crystal  space group  case  theory  remark  result
ZrTeHI  R3m  sheet, 1 layer  r2SCAN+D3(BJ)  -  hole conductivity effective mass (directional harmonic mean) 0.674 mₑ
PtNi3Cu2Al4  P3m1  -  DFT-r2SCAN  -  cell length a 4.012 Å; unit-cell parameter c 9.825 Å
trigonal Hf2SnS5Te  P3m1  neutral Vac_Hf (3-fold site), simulation box of 36 atoms  r2SCAN+D3(BJ)  -  average outward displacement of the defect's nearest neighbors -0.053 Å; maximum host-atom displacement Δr_max 0.383 Å
Heusler MnCo2Si  Fm-3m  Ga_Si, 1/8 substitution  AM05  doubtful: it includes the strain energy of another functional's geometry  substitutional energy 0.83 eV
orthorhombic Ga5ScN6  Pmm2  -  MACE-MPA-0 (machine-learned potential)  -  ΔEf -0.67 eV per atom
ruthenium  -  Be_Ru, 1/36 substitution  DFT-HSE06  -  substitutional energy 0.49 eV
tetragonal Co2Al3  I4/mmm  Cu_Co, 1/10 substitution  DFT-PBEsol  -  substitutional energy 0.89 eV
orthorhombic CsCuSe4  P212121  -  DFT-PBEsol  -  cell length a 5.426 Å; lattice parameter b 8.738 Å; unit-cell parameter c 14.14 Å
tetragonal Hf2Sb  I4/mmm  (001)-oriented surface, t_film = 18.9 Å  DFT-PBEsol  -  calculated band gap 0.00 eV
Ca2AgCu4As3  C222  Si substituting for As (4-fold site), 1 in 9  r2SCAN+SOC  -  mean density of states in a window of roughly ±0.4 eV centred on EF 0.291 states/eV per atom
tetragonal Ag3Ga2AlSe6  I-4  Sn_Ga (site 2 of 3), 1/4 substitution  DFT-PBEsol  doubtful  total spin magnetic moment of the cell 0.229 μB; highest spin magnetic moment among all atomic sites 0.035 μB
orthorhombic Nb3V2Tl  Cmmm  -  rSCAN  -  mean density of states in a window of roughly ±0.4 eV centred on EF 0.903 states/eV per atom